Computed values

ordered Zn0.5Hg0.5Se0.75Te0.25 (No. 156) was studied in N12-SX, where its conduction-band effective mass equals 0.06 m_e. Within MN15-L, ordered In0.75Al0.25Sb0.5As0.5 (No. 25) is found to have a conduction-band effective mass of 0.04 m_e.